Simulation summary

formula  space group  system  method  remark  result  experimental value
Ga2ScZn2(100)  #139  5.9 Å slab  HISS  -  theoretical bandgap energy 0.0 eV  -
O4SiZn2 phase II  -  -  r²SCAN+D4  -  theoretical largest eigenvalue gap in the neighborhood of the Fermi level 3.459 eV; theoretical occupied-unoccupied gap 3.459 eV  O4SiZn2 (willemite, R-3): band gap = 5.4 eV
MnN3SrZr  #11  -  PBEsol  without LO-TO splitting  highest-frequency Γ mode without LO–TO splitting 685 1/cm  -
Mn2FePtNi2  P4mm  -  PBEsol  -  theoretical bandgap energy 0.0 eV  -
MnO4Pd  #2  chromium atom occupying a manganese lattice site, 1/6 substitution  HSE06  doubtful: the cell isn't fully relaxed  theoretical largest eigenvalue gap in the neighborhood of the Fermi level 1.135 eV; theoretical occupied-unoccupied gap 1.135 eV; net spin magnetic moment per cell 1 μB; largest local magnetic moment (spin contribution) 2.660 μB  -
enargite-type Cu3S4Sb  -  fluorine atom occupying a sulfur lattice site (site 3 of 3), 1/16 substitution  r²SCAN  -  N(E) within ~0.4 eV of E_F 0.324 states/eV per atom  -
BaO3RhSr  #12  sulfur atom occupying an oxygen lattice site (site 2 of 3), 1/18 substitution  HSE06  -  N(E) within ~0.4 eV of E_F 0.258 states/eV per atom  -
FeNiSi2Zr  #119  -  r²SCAN+SOC  -  N(E) within ~0.4 eV of E_F 0.534 states/eV per atom  -